DFT results

Cu<sub>2</sub>HgSiSe<sub>4</sub> [#31], P on the Si site | r2SCAN with HSE06 band edges | no. of unpaired e⁻ (charge +1): 0.00 | no. of unpaired e⁻ (charge 0): 1
4H-carborundum, defect pair of a Si antisite on the C site and Ga on the Si site | HSE06 (remark: Ga_Si–Si_C(+5) can rearrange into a lower defect; Ga_Si–Si_C(+5) may not be converged; Ga_Si–Si_C can rearrange into a lower defect) | complex binding energy for (Ga<sub>Si</sub>–Si<sub>C</sub>)<sup>5+</sup> formed from Ga<sub>Si</sub><sup>0</sup> + Si<sub>C</sub><sup>1+</sup> + 4 h⁺ (positive = bound): 1.43 eV